Computed values

Formula  Space group  System  Theory  Remark  Result
baddeleyite-type hafnium dioxide  -  nearest-neighbor N_O–N_O pair, charge-state-specific ground-state geometry  DD-r2SCAN  the supercell may bias an open shell's anisotropy; not checked against measurements  lowest of the three principal elastic dipole components, charge +3, Fermi level pinned to the VBM (positive = lattice dilation) -0.4 eV; intermediate principal value of the elastic dipole tensor (positive = expansive) for charge state +3, Fermi level at the VBM 8.4 eV; largest eigenvalue of the defect force-dipole tensor at charge +3, with the Fermi level at the valence band edge (positive when the defect expands the lattice) 9.0 eV
zirconium orthosilicate  I41/amd, No. 141  As_i  DD-RSH-CAM  a lower state may be missing; an unsure finite-size correction; this method missed its lab check  (5+/3+) charge transition level above the VBM 3.06 eV; (5+/3+) charge transition level below the CBM 4.93 eV
solid Ca(C9H10BN6)2 (C9H10BN6 has SMILES c1cnn([BH-](n2cccn2)n2cccn2)c1)  -  molecular crystal, space group P21/c, Z = 4 in the primitive cell, hypothetical structure based on the Sr analogue  rev-vdW-DF2  -  lowest zone-center optical phonon frequency 19 cm-1
(001)-oriented ferroelectric KNbO3 film (P4mm) sandwiched between short-circuited ruthenium-terminated RuAl(001) electrodes  -  16 cation planes thick, ending in NbO2 below and KO above, CsCl-type RuAl strained to fit the film, abrupt single-domain model, polarized away from the top interface, planes counted from the interface that the polarization points away from  r2SCAN+rVV10  not checked against measurements; the electrode is strained by up to 5.8%  average Bader charge of the cations in cation plane 13 0.83 e; average Bader charge of the cations in cation plane 14 2.84 e; average Bader charge of the cations in cation plane 15 0.83 e; average Bader charge of the cations in cation plane 16 2.37 e
antiferrodistortive strontium titanium oxide  -  Re_Ti, spin magnetic moments of 0 and 1 μB in charge states +3 and +2, respectively  HISS  depends on the cell's size; may include a distortion of the host itself  mass-weighted atomic displacement between the relaxed +3 and +2 charge states 1.63 amu^½ Å; largest shift in atomic position between the relaxed +3 and +2 charge states 0.09 Å
wurtzite cadmium(II) selenide  -  As_Se  DD-RSH-CAM  unreliable, as a larger cell changes the relaxation energy greatly; this method missed its lab check on levels  lattice reorganization energy λ (e⁻ capture, initial q = 0) 0.38 eV
slab of hexagonal wurtzite Al0.67Sc0.33N(0001) in contact on both sides with the (0001) surface of short-circuited ruthenium electrodes  -  8 cation planes thick, ordered alloy with zigzag chains of the rarer cation, hcp Ru strained to fit the film, abrupt single-domain model, with 2/3 N added for each outermost cation at its top interface, polarized toward the top interface  r2SCAN+rVV10  not checked against measurements  zero-field surface-normal polarization of the local structure at mid-thickness (layered hexagonal P6₃/mmc phase taken as P = 0) 109.2 μC cm⁻²; electric displacement field at the center of the film 111.2 μC cm⁻²; mid-film strain along the film normal, referenced to bulk with identical in-plane lattice constants 0.5 %; mean bulk cation–anion polar displacement along the out-of-plane direction 0.50 Å
Si dangling bond bonded to three C atoms near the interface between nitrided SiO2 and the polar faces of 4H-SiC  -  0.7 Å into the 4H-SiC from interface 1, the Si face, (0001), of 4H-SiC against nitrided SiO2, total charge 0, reaction: Si• + NH3 → Si-NH2 + H  LC-ωPBE  one path at one site in one model; the bonds that change differ from those named; not checked against measurements  energy of the transition state with respect to the neutral dangling bond plus free NH3 1.07 eV; FS energy referenced to the separated reactants, neutral dangling bond and gas-phase NH3 0.55 eV
zinc-blende ZnS  F-43m, No. 216  Mg_i  r2SCAN meta-GGA  a lower state may be missing  number of unpaired spins in charge state +2 0.0; number of unpaired spins in charge state +1 1
SiCl4 on Si-terminated Mo3Si(110) with 8.9 preadsorbed Si atoms per nm²  -  surface cell area 1.35 nm²  rev-vdW-DF2  -  largest Cl-Si bond length inside the adsorbate 2.04 Å
Ag at the Σ3 (111) symmetric tilt boundary about [1-10] in bcc W  -  substitutional at W site, 2.87 solute atoms/nm²  PBEsol with spin–orbit coupling + Landauer transport  the same calculation in r2SCAN missed its lab check on pure metals' clean boundaries; the functionals differ widely on the added resistance; may not be converged  RA_doped − RA_clean 0.33 fΩ m²; ASR (area-specific resistance) 1.77 fΩ m²; average probability of electron reflection 58.4 %; Landauer–Büttiker conductance per unit area 0.3292 ×10¹⁵ S/m²
single interstitial Ir atom in a-Si4O5N2  -  mean of per-cell minimum-energy sites  r2SCAN+rVV10 on r2SCAN geometries  not checked against measurements; a learned potential made the glass; inside a band  (3+/2+) charge transition level above the VBM -0.75 eV
Ge(111) covered by 1 ML F (one per top Ge atom)  -  etch step (*Ge)GeF3 + HCl(g) → *GeH + GeClF3(g) (HCl breaking the last Ge-Ge back bond; once the site has reacted with 2 F2), 1.25 nm² surface cell  rev-vdW-DF2//r2SCAN+rVV10  not checked against measurements; an adsorbed atom starts beneath the surface; other bonds change too  ΔE_rxn (separated reactants → separated products) 0.70 eV; energy of reaction from the isolated reactants to the adsorbed products, without desorption 0.22 eV
pristine Mo(110)  -  band of the bend of CH bonded to two C and two Mo (mixed with the C-C stretch of CH bonded to two C and two Mo; the 6th highest in wavenumber of 7 such; 4 modes per cell) at the reacting site before the step C5H5* + H* → CpH (earlier: CpH dissociates at a bond to H), cell area 1.1 nm²  DFT (PBEsol)  such values missed their lab check in r2SCAN+rVV10  harmonic vibrational frequency (intensity-weighted average) 871 cm-1
the first transition state in the aqueous cleavage of the Si-N bond of Si(NHSiH3)2(NH2)-NH2 (a cluster model of silicon nitride) by H3PO4 with H3O⁺  -  3 further explicit waters, etchant at 1 mol/L, its parts already together, associative path; at this point: Si-O forms  ωB97M-V/SMD//B3LYP-D4  -  Wiberg bond order (WBO) of the silicon–nitrogen bond to the leaving group 0.58; intrinsic atomic orbital partial charge on the central silicon atom 1.78 e; leaving-nitrogen IAO charge -0.79 e; WBI(Si–O, forming) 0.08
amorphous In-Ga-Zn oxide (In:Ga:Zn = 2:1:3)  -  O atom (bonded to 1 In and 2 Zn; 3.61 Å from the defect) at interstitial H (charge +1; as a hydroxyl; nearest metals Zn at 2.4 Å, Zn at 2.5 Å, Zn at 2.6 Å, Ga at 2.9 Å and Zn at 3.2 Å)  r2SCAN meta-GGA  not checked against measurements; a learned potential made the glass; includes a lasting rearrangement of the glass; without the cell's charged background, about 0.2 eV higher per unit of positive charge; with the core hole its sign may differ  initial-state O 1s binding energy relative to the average for oxygen in the defect-free film -0.23 eV; initial-state O 1s core-level binding energy shift relative to the same atom in the defect-free structure 0.21 eV